Computed values

Within r2SCAN meta-GGA, Pd6Si2P (P-62m) is found to have a density of 9.48 g/cm³, an energy above competing phases of 22 meV/atom, a cohesive energy of 4.76 eV/atom and a states at Fermi level of 0.16 per eV per atom.
Sm3Cu4Ge4 (Immm) was studied in r2SCAN meta-GGA, where its density equals 8.25 g/cm³, its energy above competing phases equals -1 meV/atom and its states at Fermi level equals 0.21 per eV per atom.
Au8 Mg1 (P-62m) was studied in r2SCAN meta-GGA, where its density equals 16.88 g/cm³, its energy above competing phases equals 63 meV/atom, its cohesive energy equals 3.36 eV/atom and its states at Fermi level equals 0.30 per eV per atom.
Within r2SCAN meta-GGA, TiSiAs (P4/nmm) is found to have a density of 5.32 g/cm³, an energy above competing phases of 50 meV/atom, a cohesive energy of 4.73 eV/atom and a states at Fermi level of 0.35 per eV per atom.
Within r2SCAN meta-GGA, beta-GaAlO3 is found to have a density of 4.89 g/cm³, an energy above competing phases of 2 meV/atom and a cohesive energy of 5.69 eV/atom.
Within r2SCAN meta-GGA, AcIrGaSn2 (P4/nmm) is found to have a density of 9.97 g/cm³, an energy above competing phases of 48 meV/atom, a cohesive energy of 4.63 eV/atom and a states at Fermi level of 0.37 per eV per atom.
Ce1 Sb1 Zr3 (P4/nmm) was studied in r²SCAN+rVV10, where its density equals 6.84 g/cm³, its energy above competing phases equals 19 meV/atom, its cohesive energy equals 5.55 eV/atom and its states at Fermi level equals 0.69 per eV per atom.
Lu1 Na1 O2 (R-3m) was studied in r2SCAN meta-GGA, where its density equals 7.31 g/cm³, its energy above competing phases equals -141 meV/atom and its cohesive energy equals 5.83 eV/atom.